Simulation summary

Q: What does r2SCAN+rVV10 with HSE06 band edges give for oxygen at an interstitial site (O_i) in cubic InP (No. 216) (growth conditions chosen to minimise the dopant's formation energy, O chemical potential -3.27 eV referenced to the element) (remark: a lower state may be missing; not checked against measurements)?
A: The formation energy (charge 0, Fermi level at VBM) is 1.99 eV, the formation energy (charge -2, Fermi level at VBM) is 5.32 eV and the E_form (E_F at midgap) is 1.99 eV.

Q: What does r2SCAN+rVV10 with HSE06 band edges give for a silicon-for-germanium substitution (Si_Ge) in alpha-GeSe (dopant-favourable growth limit, (Δμ_Si, Δμ_Ge) = (-0.61, 0) eV with respect to the elements) (remark: not checked against measurements)?
A: The formation energy (charge 0, Fermi level at VBM) is 1.08 eV and the E_form (E_F at midgap) is 1.08 eV.

Task: estimate the r2SCAN with HSE06 band edges result for a tungsten-for-aluminum substitution (W_Al) in YAG (Y3Al5O12) (No. 230) (16a site, 6-fold coordinated by O, average neighbour distance 1.92 Å, at the chemical potentials giving the lowest formation energy, μ_W = 0 eV and μ_Al = -3.39 eV referenced to the elements) (remark: an unsure finite-size correction; not checked against measurements).
Answer: formation energy (charge +3, Fermi level at VBM) -8.02 eV

Task: estimate the r2SCAN+rVV10 with HSE06 band edges + a hydrogenic model with r2SCAN's band mass result for phosphorus at an interstitial site (P_i) in zinc-blende InAs (No. 216) (growth conditions chosen to minimise the dopant's formation energy, P chemical potential 0 eV referenced to the element) (remark: a lower state may be missing; not checked against measurements).
Answer: formation energy (charge 0, Fermi level at VBM) 2.58 eV

Q: What does r2SCAN with HSE06 band edges give for interstitial Cr in beta-MoSi2 (P6222) (in the growth that favours it most, with chemical potentials relative to the elements of -0.08 eV for Cr) (remark: an unsure finite-size correction; a lower state may be missing; not checked against measurements)?
A: The formation energy (charge +2, Fermi level at VBM) is 6.18 eV, the formation energy (charge +1, Fermi level at VBM) is 6.26 eV, the formation energy (charge 0, Fermi level at VBM) is 6.45 eV, the formation energy (charge -1, Fermi level at VBM) is 6.74 eV, the formation energy (charge -2, Fermi level at VBM) is 7.05 eV and the formation energy (charge -4, Fermi level at VBM) is 8.48 eV.

Task: estimate the r2SCAN+rVV10 with HSE06 band edges result for interstitial Cl in AlSb (F-43m) (in the growth that favours it most, with chemical potentials relative to the elements of -2.31 eV for Cl) (remark: a lower state may be missing; not converged with the cell's size; not checked against measurements).
Answer: formation energy (charge +1, Fermi level at VBM) 2.06 eV

Task: estimate the r2SCAN with HSE06 band edges + a hydrogenic model with r2SCAN's band mass result for a boron-for-silicon substitution (B_Si) in FeSi-type RuSi (No. 198) (dopant-favourable growth limit, (Δμ_B, Δμ_Si) = (-0.37, -0.98) eV with respect to the elements) (remark: an unsure finite-size correction; not checked against measurements).
Answer: formation energy (charge 0, Fermi level at VBM) 1.55 eV

Task: estimate the r2SCAN with HSE06 band edges result for a chromium-for-hafnium substitution (Cr_Hf) in orthorhombic ordered Hf0.5Zr0.5O2 (No. 65) (dopant-favourable growth limit, (Δμ_Cr, Δμ_Hf) = (-4.49, -9.21) eV with respect to the elements) (remark: the host itself is unstable; the chemical potentials are unsure; not checked against measurements).
Answer: formation energy (charge +2, Fermi level at VBM) -0.72 eV, formation energy (charge +1, Fermi level at VBM) 0.05 eV, formation energy (charge 0, Fermi level at VBM) 1.18 eV, formation energy (charge -1, Fermi level at VBM) 2.81 eV, formation energy (charge -2, Fermi level at VBM) 7.37 eV and formation energy (charge -3, Fermi level at VBM) 12.47 eV

Q: What does r2SCAN+rVV10 with HSE06 band edges give for a phosphorus-for-selenium substitution (P_Se) in cristobalite-like GeSe2 (No. 122) (dopant-favourable growth limit, (Δμ_P, Δμ_Se) = (-0.03, -0.42) eV with respect to the elements) (remark: the defect may not keep this charge in a larger cell; not checked against measurements)?
A: The formation energy (charge +2, Fermi level at VBM) is 1.30 eV.

Task: estimate the r2SCAN with HSE06 band edges result for oxygen at an interstitial site (O_i) in rutile MgF2 (growth conditions chosen to minimise the dopant's formation energy, O chemical potential -1.1 eV referenced to the element) (remark: a lower state may be missing; not checked against measurements).
Answer: formation energy (charge +1, Fermi level at VBM) 3.12 eV, formation energy (charge 0, Fermi level at VBM) 4.74 eV, formation energy (charge -1, Fermi level at VBM) 9.41 eV and E_form (E_F at midgap) 4.68 eV

Q: What does r2SCAN with HSE06 band edges give for a zirconium-for-germanium substitution (Zr_Ge) in zinc-blende Ge0.5Si0.5 (dopant-favourable growth limit, (Δμ_Zr, Δμ_Ge) = (-1.99, 0) eV with respect to the elements) (remark: not converged with the cell's size; not checked against measurements)?
A: The formation energy (charge +2, Fermi level at VBM) is 4.88 eV.

Task: estimate the r2SCAN with HSE06 band edges result for a zirconium-for-yttrium substitution (Zr_Y) in trigonal YOF (dopant-favourable growth limit, (Δμ_Zr, Δμ_Y) = (-0.39, -1.76) eV with respect to the elements) (remark: not checked against measurements).
Answer: formation energy (charge +1, Fermi level at VBM) -4.14 eV, formation energy (charge 0, Fermi level at VBM) 1.38 eV, formation energy (charge -1, Fermi level at VBM) 7.29 eV, formation energy (charge -2, Fermi level at VBM) 13.60 eV, formation energy (charge -3, Fermi level at VBM) 20.05 eV and E_form (E_F at midgap) -0.82 eV